| compound | symmetry | case | functional | remark | result | measured |
|---|---|---|---|---|---|---|
| BaReF6 | R-3m | (11-20) surface plane, 11.2 Å thin film | HSE06 | - | calculated bandgap 3.59 eV | - |
| RhAsP | P21/c | (001) surface, 8.2 Å film | PBEsol | - | workfunction 4.97 eV | - |
| PbSnS2 | R-3m | point defect Cu_Sn, 1 of 8 replaced | HSE06 | - | calculated largest eigenvalue gap in the neighborhood of the Fermi level 0.461 eV; calculated ε(lowest unoccupied) − ε(highest occupied) 0.000 eV | undoped PbSnS2 (Pnma): optical gap = 1.05 eV |
| Cs4PtO4 | I4/m | F substituting for O, 1 in 16 | r2SCAN+D3(BJ) | - | near-Fermi-level density of states (DOS, window half-width ≈ 0.4 eV) 0.684 states/eV per atom | - |
| La2Ir3Ga | R-3m | neutral point defect Va_Ga, supercell size: 24 atoms | vdW-DF3-opt1 | - | near-Fermi-level density of states (DOS, window half-width ≈ 0.4 eV) 0.561 states/eV per atom | - |
| double perovskite MgLa2GeO6 | - | point defect Cd_Mg, 1 of 4 replaced | HSE06 | doubtful: two programs disagree under PBEsol | substitutional energy 4.57 eV | - |
| MgV4O8 | Pm | neutral point defect Mg_V (site 4 of 4), supercell size: 26 atoms | PBEsol | - | near-Fermi-level density of states (DOS, window half-width ≈ 0.4 eV) 0.430 states/eV per atom; total spin moment per cell 9 μ_B; largest atomic spin magnetic moment 1.200 μ_B | - |
| LiCuAg2Cl4 | I-42m | - | PET-OMAD-S (machine-learned potential) | - | volume per atom 22.1 Å3/atom | - |